[DD-PBE0 on HSE06 geometries] sapphire (alumina), defect pair of Mg replacing Al and C replacing O, charge 0, spin 1/2, about C1 symmetry, nucleus: Al with 6 O at 1.83 to 1.98 Å, 2.88 Å from the atom with the most spin (remark: the isotropic part lacks core polarization): ²⁷Al isotropic hyperfine coupling constant = 18.2 MHz, b(²⁷Al) = (A∥ − A_iso)/2 = 1.65 MHz
[r2SCAN on HSE06 geometries] wurtzite AlN (space group P63mc), Mg on Al's site next to a vacancy of N, charge +1, spin 1/2, about Cs symmetry, nucleus: Al with 3 N at 1.82 to 1.83 Å, 3.6 Å from the atom with the most spin (remark: the isotropic part lacks core polarization): ²⁷Al isotropic hyperfine coupling constant = -4.02 MHz, b(²⁷Al) = (A∥ − A_iso)/2 = 4.03 MHz
[r2SCAN on HSE06 geometries] rutile (titanium dioxide), defect pair of Mg replacing Ti and Al replacing Ti, charge 0, spin 1/2, about C1 symmetry, nucleus: Al with 6 O at 1.77 to 2.04 Å, part of the defect, 2.04 Å from the atom with the most spin (remark: a lower, rearranged state exists; the isotropic part lacks core polarization): ²⁷Al isotropic hyperfine coupling constant = -9.27 MHz, b(²⁷Al) = (A∥ − A_iso)/2 = 1.04 MHz
[PBEsol on HSE06 geometries] 4H-SiC (space group P63mc), Al on Si's site next to Cl on C's site, 4H polytype, charge -1, spin 1/2, on the hexagonal site of C and the quasi-cubic site of Si, about C1 symmetry, nucleus: Al with 3 C at 1.92 to 1.93 Å and 1 Cl at 2.25 Å, part of the defect, 3.8 Å from the atom with the most spin (remark: the isotropic part lacks core polarization): ²⁷Al isotropic hyperfine coupling constant = -0.06 MHz, b(²⁷Al) = (A∥ − A_iso)/2 = 0.15 MHz
[DD-PBE0 on HSE06 geometries] orthorhombic hafnium oxide (space group No. 29), defect pair of Sc replacing Hf and Al replacing Hf, charge -1, spin 1/2, about C1 symmetry, nucleus: Al with 6 O at 1.91 to 2.03 Å, part of the defect, 1.91 Å from the atom with the most spin (remark: this charge is never the stable one; the electron may be partly the host's own; the isotropic part lacks core polarization): ²⁷Al isotropic hyperfine coupling constant = -29.3 MHz, b(²⁷Al) = (A∥ − A_iso)/2 = 1.05 MHz
[PBEsol on HSE06 geometries] sinoite (disilicon dinitride oxide), defect pair of B replacing Si and Al replacing Si, charge 0, spin 1, about C1 symmetry, nucleus: Al with 1 O at 1.70 Å and 3 N at 1.81 to 1.93 Å, part of the defect, 1.93 Å from the atom with the most spin (remark: the isotropic part lacks core polarization): ²⁷Al isotropic hyperfine coupling constant = -10.5 MHz, b(²⁷Al) = (A∥ − A_iso)/2 = 0.29 MHz